Simulation summary

According to r2SCAN, a Ga atom (bonded to 4 O; 3.27 Å from the defect) at interstitial H (charge -1; as a hydroxyl; nearest metals Zn at 2.4 Å, In at 2.6 Å, In at 2.6 Å, Zn at 2.8 Å and In at 3.2 Å) in InGaZnO4 in the amorphous state (remark: such values missed their lab check; a learned potential made the glass; it may ionize in a larger cell; metals trap two of the electrons, and in HSE06 such forms are almost never as stable as charge +1; includes a lasting rearrangement of the glass) has a C_Q(⁷¹Ga) of 15.1 MHz and an electric field gradient asymmetry parameter of 0.88.

At the r2SCAN with semicore states level, a Ga atom (bonded to 4 O at 1.83 to 1.91 Å) in non-crystalline In–Ga–Zn oxide with [In]:[Ga]:[Zn] = 2:1:1 (defect-free, melt-quenched sample 4) (remark: such values missed their lab check; a learned potential made the glass) shows a C_Q(⁷¹Ga) of 19.4 MHz.

According to HSE06 on r2SCAN geometries, a Ga atom (bonded to 4 O; 3.03 Å from the defect) at interstitial H (charge -1; as H on metal; nearest metals Ga at 1.5 Å, Ga at 2.5 Å, In at 2.5 Å, Ga at 3.0 Å and Ga at 3.2 Å) in non-crystalline In-Ga oxide of metal composition In:Ga = 1:5 (remark: such values missed their lab check; a learned potential made the glass; usually not the lowest form at this charge; includes a lasting rearrangement of the glass) has a C_Q(⁷¹Ga) of 18.2 MHz.

At the HSE06 on r2SCAN geometries level, a Ga atom (bonded to 4 O; 2.29 Å from the defect) at interstitial H (charge -1; as a hydroxyl; nearest metals Ga at 2.3 Å, Zn at 2.4 Å, Ga at 2.7 Å, Ga at 2.8 Å and Zn at 2.9 Å) in non-crystalline Ga-Zn oxide of metal composition Ga:Zn = 1:2 (remark: such values missed their lab check; a learned potential made the glass; metals trap two of the electrons, and in HSE06 such forms are almost never as stable as charge +1) shows a C_Q(⁷¹Ga) of 22.1 MHz.

According to r2SCAN, a Ga atom (bonded to 4 O; 3.84 Å from the defect) at interstitial H (charge +1; as a hydroxyl; nearest metals Ga at 2.3 Å, Ga at 2.6 Å, Ga at 2.7 Å, Ga at 2.8 Å and Ga at 2.9 Å) in Ga2O3 in the amorphous state (remark: such values missed their lab check; a learned potential made the glass; includes a lasting rearrangement of the glass) has a C_Q(⁷¹Ga) of -21.1 MHz and an electric field gradient asymmetry parameter of 0.33.

According to r2SCAN, a Ga atom (bonded to 4 O; 2.10 Å from the defect) at an O vacancy (charge +2; the missing O was bonded to 4 Ga; nearest metals Ga at 2.1 Å, Ga at 2.1 Å, Ga at 2.1 Å, Ga at 2.2 Å and Ga at 3.3 Å) in non-crystalline In-Ga oxide of metal composition In:Ga = 1:2 (remark: such values missed their lab check; a learned potential made the glass; the sign means little, as η is near 1) has a C_Q(⁷¹Ga) of 37.9 MHz and an electric field gradient asymmetry parameter of 0.91.

According to r2SCAN, a Ga atom (bonded to 4 O; 3.19 Å from the defect) at interstitial H (charge -1; as H on metal; nearest metals Zn at 1.6 Å, Ga at 1.8 Å, In at 3.1 Å, Ga at 3.2 Å and Ga at 3.2 Å) in non-crystalline In–Ga–Zn oxide with [In]:[Ga]:[Zn] = 1:2:1 (remark: such values missed their lab check; a learned potential made the glass; usually not the lowest form at this charge) has a C_Q(⁷¹Ga) of -9.5 MHz and an electric field gradient asymmetry parameter of 0.56.

According to LAK on r2SCAN geometries, a Ga atom (bonded to 4 O; 3.34 Å from the defect) at an O vacancy holding one H (charge -1; as H on metal; the missing O was bonded to 3 In; nearest metals In at 1.8 Å, In at 1.9 Å, In at 2.1 Å, Ga at 3.5 Å and In at 3.7 Å) in non-crystalline In–Ga–Zn oxide with [In]:[Ga]:[Zn] = 3:1:1 (remark: such values missed their lab check; a learned potential made the glass; it may ionize in a larger cell; metals trap two of the electrons, and in HSE06 such forms are almost never as stable as charge +1) has a C_Q(⁷¹Ga) of 20.1 MHz.

According to r2SCAN with semicore states, a Ga atom (bonded to 4 O at 1.81 to 1.89 Å) in non-crystalline Ga-Zn oxide of metal composition Ga:Zn = 2:1 (defect-free, melt-quenched sample 2) (remark: such values missed their lab check; a learned potential made the glass) has a C_Q(⁷¹Ga) of 17.4 MHz.

At the r2SCAN with semicore states level, a Ga atom (bonded to 5 O at 1.84 to 2.08 Å) (the higher in coupling of 2 such) in non-crystalline In–Ga–Zn oxide with [In]:[Ga]:[Zn] = 1:3:2 (defect-free, melt-quenched sample 3) (remark: such values missed their lab check; a learned potential made the glass) shows a C_Q(⁷¹Ga) of -10.9 MHz.

At the r2SCAN level, a Ga atom (bonded to 5 O; 3.67 Å from the defect) at an O vacancy (charge +2; the missing O was bonded to 2 In and 2 Zn; nearest metals Zn at 2.3 Å, In at 2.5 Å, Zn at 2.6 Å, In at 3.1 Å and In at 3.3 Å) in non-crystalline In–Ga–Zn oxide with [In]:[Ga]:[Zn] = 4:2:3 (remark: such values missed their lab check; a learned potential made the glass) shows a C_Q(⁷¹Ga) of 15.5 MHz and an electric field gradient asymmetry parameter of 0.39.

At the LAK on r2SCAN geometries level, a Ga atom (bonded to 4 O; 3.80 Å from the defect) at interstitial H (charge -1; as a hydroxyl; nearest metals In at 2.6 Å, In at 2.7 Å, Ga at 2.8 Å, In at 2.8 Å and In at 3.0 Å) in non-crystalline In-Ga oxide of metal composition In:Ga = 1:1 (remark: such values missed their lab check; a learned potential made the glass; the structure isn't a minimum in HSE06; metals trap two of the electrons, and in HSE06 such forms are almost never as stable as charge +1; includes a lasting rearrangement of the glass) shows a C_Q(⁷¹Ga) of -10.5 MHz.